Calculated properties

Crystal  Symmetry  Functional  Remark  Energy of mixing ΔE_mix (reference states: SiO₂ and TiO₂, both in space group P3221) [meV atom⁻¹]
monoclinic TiSi₂O₆  C2, No. 5  revPBE  doubtful: it includes the strain energy of another functional's geometry  4.405